Calculations on the (100) surface of YCuAs2 (I4/mmm) (5.8 Å film) with hybrid DFT (HSE06) yield a work function of 4.6 eV.
With DFT (r2SCAN), we obtain for tetragonal ScAsSe (I4/mmm, no. 139) a lattice constant a of 3.743 Å and a lattice constant c of 16.88 Å.
Calculations on cubic K₂MnH₆ (Fm3̄m) with MS0 yield a largest spin moment on one atom of 3.010 μB.
Calculations on Ta<sub>Ag</sub> (site 1 of 2) in orthorhombic Ag<sub>3</sub>PS<sub>4</sub> (Pmn2<sub>1</sub>, no. 31) (substitution level 1/12) with DFT-LDA (remark: doubtful: it includes the strain energy of another functional's geometry) yield a substitution energy of 0.4 eV.
With DFT (PBEsol), we obtain for germanium replacing gallium in tetragonal NaGaTe₂ (I4̄2d) (1 in 8) (remark: doubtful: the moment doesn't fit the electron count, so bands are partly filled on this k-mesh) a net spin moment of the cell of 0.750 μB and a largest spin moment on one atom of 0.082 μB.
With rVV10, we obtain for S<sub>O</sub> (site 1 of 3) in monoclinic USeO<sub>5</sub> (P2<sub>1</sub>/m, no. 11) (substitution level 1/20) a substitution energy of 2.6 eV.
Calculations on monoclinic Zn<sub>2</sub>ZrTiSn<sub>2</sub>O<sub>10</sub> (Cm, no. 8) with BLYP yield a hole mass (harmonic mean over directions) of 2.442 m_e.
Calculations on the (11-20) surface of Ru2Ir2Co (R3m) (5.3 Å film) with DFT (r2SCAN) (remark: doubtful) yield a density of states within about 0.2 eV of the Fermi level of 1.040 states/eV per atom, a spin polarisation near the Fermi level of -12.08 % and a largest spin moment on one atom of 2.090 μB.
Calculations on Sb<sub>Se</sub> (next to 1 Mo and 2 Ti) in triclinic TiMo<sub>3</sub>Se<sub>3</sub>Te<sub>5</sub> (P1, no. 1) (substitution level 1/6) with HSEsol yield a density of states within about 0.4 eV of the Fermi level of 0.302 states/eV per atom.
Calculations on a (110) slab of tetragonal TaPd (P4/nmm, no. 129) (11.6 Å thin film) with DFT (PBEsol) yield a surface energy of 2.3 J/m2.
Calculations on a (100) slab of orthorhombic MoCoNi<sub>2</sub>Si<sub>5</sub> (Imm2, no. 44) (5.7 Å thin film) with DFT (r2SCAN) yield a work function of 4.7 eV.
Calculations on neutral V<sub>Pt</sub> (site 1 of 3) in orthorhombic PdPt<sub>3</sub>Ge<sub>2</sub> (Pmc2<sub>1</sub>, no. 26) (24-site supercell) with HSEsol yield a density of states within about 0.4 eV of the Fermi level of 0.159 states/eV per atom.
Calculations on neutral V<sub>Al</sub> (site 1 of 5) in monoclinic Al<sub>5</sub>P<sub>4</sub>As (Cm, no. 8) (50-site supercell) with DFT (r2SCAN) (remark: doubtful: the run may have ended in a false, metastable or unconverged electronic or spin state) yield a net spin moment of the cell of 1 μB and a largest spin moment on one atom of 0.383 μB.
With DFT (PBEsol), we obtain for Ti3Nb2Ge3 (P63/mcm) a density of states within about 0.4 eV of the Fermi level of 0.730 states/eV per atom.
With DFT (PBEsol), we obtain for a thin (110)-oriented layer of Ti<sub>3</sub>WIr<sub>2</sub> (~9 Å thick ({110} of the parent cubic lattice), outermost Ir replaced by Ni) a work function of 4.3 eV.
With PET-OMAD-S (machine-learned potential), we obtain for neutral W<sub>V</sub> (5-fold site) in monoclinic W<sub>2</sub>V<sub>2</sub>S<sub>5</sub>Te<sub>3</sub> (Pm, no. 6) (24-atom supercell, elemental reference states) (remark: doubtful: it includes the strain energy of another functional's geometry) a defect formation energy of 0.4 eV.